Simulation summary

compound; space group; method; result
NaLi₂AcBi₂; No. 164; HSE06; theoretical E_gap 0.68 eV
As₂O₃ (arsenic(III) oxide); No. 86; r2SCAN+rVV10; shortest As–O bond length 1.79 angstrom